Simulation summary

Compound  Symmetry  System  Theory  Remark  Result
polar orthorhombic (Pca21) HfO2 with Ti on 12.5% of the cation sites  -  (111) film at 0% biaxial strain, one quasi-random Hf28Ti4O64 cell, uniform polarization reversal with oxygen crossing the cation planes, through Pbcm  r2SCAN+rVV10  -  VTS per cation 32.01 Å3; theoretical electronic band gap (at the transition state) 3.41 eV
CuI* → Cu* + I*, θ-CuAl2(001), Al-terminated, 6.2 C2H5·nm⁻² pre-adsorbed  -  surface cell area 1.46 nm²  rev-vdW-DF2  this method puts whole depositions too far uphill; the surface itself rearranges; the layer rearranges into a higher form than its reference, and a lower one may exist; the layer rearranges into a lower form than its reference; an adsorbed atom has sunk below the surface; the layer has a lower arrangement that the search missed  ΔEr (each adsorbed species calculated separately) -0.10 eV
reaction Mo(PhEt)2* → Mo(PhEt)* + PhEt* on Mo(111)  -  PhEt: ethylbenzene  rev-vdW-DF2  this method puts whole depositions too far uphill; an adsorbate's ring lies on the surface, and has nearly left its metal  ΔEr (each adsorbed species calculated separately) -3.13 eV
a Si dangling bond (backed by three O) near the interface of SiO2 on Si0.75Ge0.25(110) strained to Si  -  4.3 Å into the amorphous SiO2 from interface 2, total charge 0, reaction: Si-H + HCl → Si-Cl + H2  HISS + transition-state theory with a kT/h prefactor  one path at one site in one model; an end point may not be fully relaxed; not checked against measurements  log10 k_−1 (k_−1 in s⁻¹, reverse step, ZPE-corrected) at 125 °C -21.1; log10 k_−1 (k_−1 in s⁻¹, reverse step, ZPE-corrected) at 400 °C -7.0
initially bare cubic TaN(100) with 1.3 N per nm² removed and 2 O put in place of each  -  removal of one surface atom as TaO2(g), 0.77 nm² surface cell  RPBE//r2SCAN+rVV10  not checked against measurements; a rebuilt layer, which a real surface needn't reach; an upper bound; r2SCAN+rVV10's magnetism here may be an artefact; the starting surface has a lower form  lowest-energy removal cost among the sites examined, any ligands taken off the surface 7.86 eV
clean (110) surface of GaAs  -  Ga atom (bonded to 3 C, and to As of the surface) of intact adsorbed GaEt3, θ = 0.74 nm⁻²  PBEsol ΔSCF on r2SCAN+rVV10 geometries  its lab check passed, but had no case like this; at best metastable, as a reacted form is lower  ΔBE(Ga 2p3/2) vs. the substrate peak -0.90 eV
reaction Rh(C2H4)2(Cp)* → Rh(cyclo[CCHCHCHCH])(C2H4)2* + H* on Rh(211) precovered with 1.7 (Cp) per nm²  -  surface cell area 1.78 nm²  harmonic transition-state theory on optB88-vdW//rev-vdW-DF2  the same calculation in rev-vdW-DF2 missed its lab check on clean surfaces' barriers; the layer rearranges into a higher form than its reference, and a lower one may exist; an adsorbate's ring lies on the surface, and has nearly left its metal; an adsorbed state may be short-lived; the search may have missed a lower arrangement of the layer; may be too fast, as any rise to the separated fragments isn't counted  base-10 logarithm of the forward reaction rate constant in s⁻¹ at 200 °C 5.1; base-10 logarithm of the forward reaction rate constant in s⁻¹ at 300 °C 6.6; base-10 logarithm of the forward reaction rate constant in s⁻¹ at 400 °C 7.7
bare wurtzite ZnO(10-10)  -  Cl atom (in Cl2Si; bonded to Si; one of 2 alike) of the adsorbed product of the step SiCl3* → SiCl2* + Cl* (earlier: Si2Cl6 dissociates at its bond to SiCl3; SiCl3 = trichlorosilyl), coverage 0.75 per nm²  r2SCAN+rVV10  the product may have lower forms  d_Cl-Si 2.06 Å; height above the topmost non-hydrogen atom of the adsorbate-free surface 2.4 Å
HfZrO4  P21  Be on Zr's site, an ordered alloy  r2SCAN with HSE06 band edges  the host's gap may be too narrow; the carriers probably lie mostly on the host's atoms  (3+/2+) charge transition level above the VBM 0.78 eV; (3+/2+) charge transition level below the CBM 4.93 eV
amorphous InGaO_x (In/Ga = 2/1)  -  O atom (neighbours In at 2.11 Å (which has 5 O), In at 2.12 Å (6 O), In at 2.29 Å (5 O), In at 2.57 Å (6 O); 2.57 Å from the defect) at an O vacancy (charge 0; the missing O was bonded to 3 In; nearest metals In at 1.6 Å, In at 1.9 Å, In at 2.3 Å, In at 3.3 Å and In at 3.5 Å), 1 eV broadening, energies calibrated against the measured ZnO peak  r2SCAN with half a core hole  not checked against measurements; a learned potential made the glass  O K-edge XAS peak cross-section (1st of 4 peaks) 1.02 Mb; O K-edge XAS peak cross-section (peak 2 of 4) 0.96 Mb; σ_peak (O K-edge XAS, peak 3 of 4) 0.75 Mb; σ_abs at the 4th of 4 O K-edge maxima 0.35 Mb
tetragonal P42/nmc ZrO2 with Al substituting 12.5% of the cation sites and charge-compensating vacancies on 3.12% of the O sites  -  lattice-matched to the polar phase's (001) plane under +2% biaxial strain, own minimum-energy orientation, cation disorder from a single Zr28Al4O62 SQS  r2SCAN+rVV10  the tetragonal cell is distorted, and is tetragonal only on average  Bader charge of Al (average) 2.58 e; Bader charge of Zr (average) 2.69 e; Bader charge of O (average) -1.38 e
cubic Sc2O3  Ia-3  Mg on Sc's site next to a vacancy of O, charge -1, on the Sc site with 6 O at 2.12 Å, atom: O with 3 Sc at 2.05 to 2.13 Å and 1 Mg at 2.13 Å, 2.1 Å from the defect  r2SCAN ΔSCF  such values missed their lab check  O 1s core-level shift relative to the perfect crystal -0.53 eV; initial-state contribution to the O 1s core-level shift relative to the perfect crystal -0.53 eV; final-state term of the O 1s CLS (referenced to the defect-free bulk) 0.00 eV
gaseous WF3Cl  -  name: chlorotrifluorotungsten  binary-encounter-Bethe (BEB) theory on G0W0 levels//ωB97X-D3(BJ)  not checked against measurements; a ground state's spin is unsure  maximum total electron-impact ionization cross section 11.1 Å²; energy of the electron-impact ionisation cross-section maximum 92 eV
the gas-phase ligand exchange RhHCl2 + BH3 → RhH2Cl + BH2Cl  -  -  ωB97X-D3(BJ)  -  length of the new rhodium–hydrogen bond in the first reaction product 1.50 Å; Mayer bond order of the new Rh-H bond in the first product 0.96; net atomic charge of Rh in the first product by Hirshfeld partitioning 0.34 e
4-layer GaSe with AbbA CaaC AccA CaaC stacking  -  anion positions in capital letters, lowest atomic plane first  optB86b-vdW  not checked against measurements  theoretical electronic band gap 1.13 eV
amorphous phase of Al2SiO5  -  reaction Al-O + H2 → Al-H + H-O of one molecule with one Al-O bond, at one 1.7 Å bond picked for a low transition state and for a low product, with the attacked Al bonded to 4 O, and the leaving O to 2 Al at an angle of 126° to the bond, with the molecule beside it, before it reacts  r2SCAN+rVV10  a learned potential made the glass  interatomic distance from the attacked Al center to the leaving-group O 1.70 Å; d(Al–H) between the attacked atom and the attacking atom from the molecule 3.48 Å; distance of the transferred hydrogen from the incoming molecule's attacking hydrogen 0.75 Å; distance between the leaving O and the transferred H 2.17 Å
4H-CSi  P6_3mc, #186  substitutional vanadium impurity at the Si site neighboring a substitutional P impurity at the C site, 4H polytype, charge +1, spin 1/2, on the quasi-cubic site of C and the quasi-cubic site of Si, about Cs symmetry, nucleus: Si with 4 C at 1.86 to 1.89 Å, 3.22 Å from the atom with the most spin, mean of 2 alike  PBEsol on HSE06 geometries  -  Voronoi spin population of the atom 0.006 electrons
amorphous In-Ga oxide (In:Ga = 3:1)  -  In atom (with a share of the trapped electrons; neighbours O at 2.09, 2.15, 2.16 and 2.27 Å; nearest metal In at 2.87 Å; 1.8 Å from the defect) at an O vacancy (charge 0; the missing O was bonded to 3 In and 1 Ga; nearest metals In at 1.8 Å, In at 2.0 Å, Ga at 2.1 Å, In at 2.7 Å and Ga at 3.7 Å)  HSE06 ΔSCF on r2SCAN geometries  not checked against measurements; a learned potential made the glass; it may ionize in a larger cell  In 3d core-level binding energy shift relative to the In average in the defect-free film -0.60 eV
a Ga vacancy near the interface of HfO2 on GaN(0001)  -  4.2 Å into the GaN from interface 2, the N face, (000-1), of GaN against HfO2, at a site bonded to 4 N  DFT-HSE06  one site in one model; the defect moves or rebonds away from this site; includes a wider rearrangement of the stack; not converged with the cell's size; this method missed its lab check  energy of the +4/+3 transition level relative to the valence-band edge of GaN 0.52 eV; E_CBM(GaN) − ε(+4/+3) 2.69 eV; thermodynamic charge-state transition energy (+4/+3) measured from the valence band top of amorphous HfO2 1.16 eV; trap depth below the conduction band of amorphous HfO2, +4/+3 transition 4.39 eV
AlI3 adsorbed on (110)-oriented CoAl with Al/Co termination after predeposition of 17.6 Co atoms/nm²  -  surface cell area 0.91 nm²  rev-vdW-DF2  this method missed its lab check on clean surfaces; a pose with a barely broken bond is lower; close to its periodic image, so may depend on the cell's size; an adsorbate has partly split; an adsorbed state may be short-lived; it may split as it lands; a ligand has nearly left the adsorbed molecule  binding energy to the surface (negative if bound) -4.08 eV
Ti2CN  I41/amd  V migration by the vacancy mechanism, an ordered alloy, on Ti's site, paired with a vacancy of Ti  DFT-r2SCAN  -  Bader charge on V at the saddle point 1.55 e; local magnetic moment on V in the transition state 0 μB; defect relaxation volume in the saddle-point configuration 3.0 Å3; d_min(V-C) at the TS 1.98 Å; d_min(V-N) at the TS 1.99 Å; d_min(V-Ti) at the TS 2.50 Å
diamond-cubic Ge  Fd-3m, #227  S–P complex (S_Ge–P_Ge), at the measured lattice, charge +1, atom: S with 3 Ge at 2.37 Å, part of the defect  PBEsol ΔSCF on r2SCAN geometries  such values missed their lab check, which had only other elements; one k-point can split like atoms by about 0.3 eV; less sure, as charge may have moved towards the hole  S 2p core-level binding energy shift relative to substitutional S on the Ge site in charge state 0 0.19 eV
InP  F-43m, #216  ordered Bi-for-P substitution (1 per 8 P sites), F-43m In8P7Bi cell, zero net charge, [111] tensile loading, transverse and shear stresses relaxed  DFT-r2SCAN  -  smallest indium–phosphorus separation at maximum stress between atoms that were neighbours at zero strain 2.57 Å; maximum In–P bond length at peak stress (bonds as defined in the unstrained crystal) 3.02 Å; smallest indium–bismuth separation at maximum stress between atoms that were neighbours at zero strain 2.83 Å; maximum In–Bi bond length at peak stress (bonds as defined in the unstrained crystal) 3.01 Å
hydroxylated α-Al2O3(0001) surface with 15.3 bridging OH groups per nm²  -  O atom (in a molecule with no bond to the surface; bonded to C; one of 3 alike) of intact adsorbed tricarbonyl(2,3-dimethylbutadiene)ruthenium, θ = 0.73 nm⁻²  r2SCAN on r2SCAN+rVV10 geometries  -  ground-state q_Bader(O) -1.15 e; q_Bader(O) with the core hole (hole charge included) -0.68 e; change in adsorbate Bader electron population from the ground state to the core-hole state (overestimates electron transfer) 0.06